When Ti4NbVSi4 [P4/m] is calculated with DFT-HSE06, the calculated electronic band gap is 0.00 eV. When ZnCd4SSeTe3 [Cm] (on the lattice of Mg4ZnSSeTe3) is calculated with MACE-MPA-0 (machine-learned potential) (remark: without LO-TO splitting), the highest optical phonon frequency at Γ is 266 1/cm. When OsOBr2 [Immm] is calculated with r2SCAN+D3(BJ) (remark: without LO-TO splitting), the highest optical phonon frequency at Γ is 840 1/cm. We ran HSEsol on Ca3AgMg2 [P4/mmm] and found that its calculated electronic band gap is 0.00 eV. When CaGeP2 [I-42d] is calculated with DSH, the calculated minimum vertical band gap is 2.397 eV. We ran TM on Cu2ZrCl6 [R-3] (remark: doubtful) and found that its electron band mass is 1.82 m₀. We ran SCAN on Ta3RuN4 [P-6m2] and found that its calculated electronic band gap is 0.00 eV. When Pt2CuGa [Pmmm] is calculated with DFT-HSE06, the E_form is -0.60 eV/atom. When InZn3GaSe6 [R3m] is calculated with PET-OMAD-S+D3(BJ) (machine-learned potential), the atomic volume is 22.7 Å3/atom. We ran DFT-HSE06 on MgScCu2 [Fm-3m] and found that its elastic stiffness constant C44 is 46.86 GPa, its VRH Poisson's ratio is 0.302, its longitudinal wave velocity of the polycrystalline aggregate is 5.059 km/s, its transverse acoustic velocity vT in polycrystalline form is 2.693 km/s and its Debye characteristic temperature from elastic data is 352.1 K. When BaZnOSe [P3m1] is calculated with DFT (LDA) (remark: doubtful), the direction-averaged hole mass mh (harmonic mean) is 0.863 m₀. We ran BEEF-vdW on MgPbCdSnTe4 [P2/m] and found that its calculated electronic band gap is 0.00 eV. We ran DFT-PBEsol on MnGa2SO3 [P1] (remark: not the ground state) and found that its transverse acoustic velocity vT in polycrystalline form is 2.565 km/s and its Debye characteristic temperature from elastic data is 348.0 K. When W3Mo3Al2C4 [P-3m1] is calculated with DFT-PBEsol, the atomic volume is 12.3 Å3/atom. When PdNiF6 [R-3] (+1.5% shear strain between [0001] and [11-20]) is calculated with DFT-HSE06 (remark: without LO-TO splitting), the highest optical phonon frequency at Γ is 603 1/cm. We ran DFT-PBEsol on Zn2Ge [Fm-3m] and found that its N(E) within ~0.2 eV of EF is 0.210 states/eV per atom, its ⟨vF⟩ is 10.36 10⁵ m/s, its isotropic shear modulus μ (Hill approximation) is 14.96 GPa, its aggregate Young's modulus Y (VRH) is 41.98 GPa, its elastic stiffness constant C11 is 85.08 GPa and its elastic stiffness constant C12 is 65.51 GPa.